First-principles data

- Mn5Ga6 in Immm, (001) surface, 11.8 Å film: r2SCAN meta-GGA magnetization M 1.58 μB per atom
- MnSiGe in Fmm2: PBEsol+SOC magnetization M 0.32 μB per atom